First-principles data

- Fe4Ir (space group I4/m): DFT-r2SCAN density of states within about 0.2 eV of the Fermi level 0.508 states/eV per atom, spin polarisation near the Fermi level 10.98 %, largest spin moment on one atom 2.795 μB
- rhombohedral Fe3Ni (space group R-3m, rhombohedral), (0001) facet, 4.8 Å thick: DFT-r2SCAN density of states within about 0.2 eV of the Fermi level 0.775 states/eV per atom, spin polarisation near the Fermi level -64.94 %, largest spin moment on one atom 3.130 μB
- HfZrAg (space group P4/mmm), (110) surface, 9.0 Å film: DFT-r2SCAN density of states within about 0.2 eV of the Fermi level 1.226 states/eV per atom
- trigonal La2AgIn3 (space group P3m1, trigonal), (11-20) facet, 9.8 Å thick: DFT-PBEsol density of states within about 0.2 eV of the Fermi level 0.821 states/eV per atom
- CoNiCu3, (11-20)-cut slab, thickness ≈ 7 Å, Ir substituted for the outermost Co: DFT-HSE06 density of states within about 0.2 eV of the Fermi level 0.267 states/eV per atom, spin polarisation near the Fermi level -6.20 %, largest spin moment on one atom 2.252 μB
- orthorhombic FeNi5 (space group Cmmm, orthorhombic), (010) facet, 10.4 Å thick: DFT-r2SCAN density of states within about 0.2 eV of the Fermi level 0.744 states/eV per atom, largest spin moment on one atom 3.063 μB
- tetragonal Pd4Bi3 (space group I4/mmm, tetragonal), (101) facet, 3.5 Å thick: DFT-r2SCAN (remark: doubtful) density of states within about 0.2 eV of the Fermi level 0.518 states/eV per atom
- hexagonal Mn3Fe (space group P6_3/mmc, hexagonal), (10-11) facet, 11.5 Å thick: DFT-HSE06 density of states within about 0.2 eV of the Fermi level 0.787 states/eV per atom
- orthorhombic ZrCoSi3 (space group Cmmm, orthorhombic), (100) facet, 5.7 Å thick: DFT-r2SCAN density of states within about 0.2 eV of the Fermi level 0.722 states/eV per atom
- Ta5W4Cu (space group P4/mmm), (110) surface, 4.5 Å film: DFT-HSE06 density of states within about 0.2 eV of the Fermi level 0.863 states/eV per atom
- Ba2Pt3 (space group Cmce), (110) surface, 7.3 Å film: BEEF-vdW density of states within about 0.2 eV of the Fermi level 0.487 states/eV per atom
- orthorhombic Ca2Au2Cu (space group Immm, orthorhombic): DFT-r2SCAN density of states within about 0.2 eV of the Fermi level 0.385 states/eV per atom
- tetragonal Pd5Ni (space group P4/mmm, tetragonal), (101) facet, 7.9 Å thick: DFT-PBEsol density of states within about 0.2 eV of the Fermi level 1.893 states/eV per atom, spin polarisation near the Fermi level -41.20 %, largest spin moment on one atom 0.976 μB
- LaYRhCu, (110) film, about 10 Å thick, with Sc for the outermost La: HISS (remark: doubtful) density of states within about 0.2 eV of the Fermi level 0.690 states/eV per atom
- orthorhombic Ag3In (space group Pmmn, orthorhombic), (100) facet, 9.4 Å thick: DFT (LDA) density of states within about 0.2 eV of the Fermi level 0.382 states/eV per atom
- tetragonal CoPt8 (space group I4/mmm, tetragonal), (100) facet, 12.4 Å thick: DFT-HSE06 density of states within about 0.2 eV of the Fermi level 0.574 states/eV per atom, spin polarisation near the Fermi level -14.97 %, largest spin moment on one atom 2.527 μB